Simulation summary

We ran r²SCAN on the (110) surface of Hf2ZrIrN (space group Cmcm) (6.2 Å film) and found that its WF is 3.00 eV.
When the (100) surface of MoAl (space group P4/nmm) (8.0 Å film) is calculated with vdW-DF-cx, the WF is 4.24 eV.
When Ir$_2$LaGeP(100) (space group P4/nmm, No. 129) (4.1 Å slab) is calculated with HSE06, the WF is 3.88 eV.
When Ru$_6$Ti$_5$As(001) (space group Immm, No. 71) (6.4 Å slab) is calculated with r²SCAN, the WF is 4.67 eV.
When Ni$_4$Fe$_3$Mn$_3$(110) (space group P4/mmm, No. 123) (3.5 Å slab) is calculated with PBEsol, the WF is 4.56 eV.
When the (110) surface of Hf3RuPd2 (space group P4/mmm) (9.0 Å film) is calculated with HISS, the WF is 4.01 eV.
We ran PBEsol+U on the (110) surface of GdPdBi (space group F-43m) (11.8 Å film) and found that its WF is 3.69 eV.
When the (100) surface of YbCuAs2 (space group P4/nmm) (9.7 Å film) is calculated with OFR2, the WF is 4.16 eV.
When the (10-10) surface of Sr3AuIn3Ge2 (space group P-62m) (6.5 Å film) is calculated with BLYP, the WF is 2.12 eV.
When a (0001)-oriented film of Sn$_3$In (film thickness ~11 Å) is calculated with HSE12s+SOC (remark: doubtful: this k-mesh is coarse for a metal), the WF is 4.09 eV.
When Sn$_2$Sc$_6$O(111) (space group Fm$\bar{3}$m, No. 225) (5.1 Å slab) is calculated with HSE06, the WF is 3.80 eV.
We ran PBEsol on Zn$_2$Hf$_3$(110) (space group P4/mmm, No. 123) (6.8 Å slab) and found that its WF is 4.26 eV.
We ran PBEsol on IrB$_2$(100) (space group Pmmn, No. 59) (7.8 Å slab) and found that its WF is 5.26 eV.
When Mn$_4$CrNb$_5$(110) (space group P4/mmm, No. 123) (8.6 Å slab) is calculated with r²SCAN, the WF is 4.49 eV.
We ran r²SCAN on Sn$_2$AgSe$_3$(010) (space group Immm, No. 71) (8.6 Å slab) and found that its WF is 4.45 eV.
We ran LDA on a (0001)-oriented film of IrRu$_2$O$_6$ (≈8-Å-thick layer, film plane {111} in the underlying cubic frame, outermost O exchanged for Se) and found that its WF is 5.17 eV.